Calculated properties

A lattice Si atom given an initial recoil energy in silicon nitride (β-Si3N4 structure, bonded to 4 N, 182-atom cell at 0 K, kicked about 3° off [10-10], 51° from pointing at a bonded neighbour, on a line that passes 1.1 Å from the Si atom 2.8 Å ahead, one trajectory after a recoil of 35.7 eV) was studied in r2SCAN (remark: not checked against measurements), where its energy stored in the relaxed damage equals 13.80 eV. the aqueous cleavage of the Si-N bond of SiF3-NHSiH3 (a cluster model of silicon nitride) by water (helped by H2PO4⁻) (3 further explicit waters, etchant at 1 mol/L, associative path) was studied in ωB97M-V/SMD//B3LYP-D4 (remark: this method missed its lab check; in ωB97M-V/SMD it lies below a neighboring minimum, so is no barrier from that side), where its Gibbs energy of the fourth transition state relative to the separated reactants (H transfer, 25 °C) equals -35.9 kJ/mol and its Gibbs energy of the seventh transition state relative to the separated reactants (H transfer, 25 °C) equals -32.9 kJ/mol. Hf in place of one Si atom 3.0 Å below the Co/Si-terminated CoSi(100) surface was studied in RPBE on rescaled rev-vdW-DF2 geometries (remark: the same calculation in rev-vdW-DF2 missed its lab check on pure metals; the clean slab may be magnetic), where its substitution energy (Hf taken from solid Hf, Si returned to solid Si) equals 0.96 eV. Within r2SCAN, wurtzite-type ZnO ((0001) film at 0% biaxial strain, single domain) (remark: not checked against measurements) is found to have an elastic constant C11 of 210 GPa, an elastic constant C12 of 129 GPa, an elastic constant C13 of 113 GPa, an elastic constant C33 of 221 GPa and an elastic constant C44 of 38 GPa.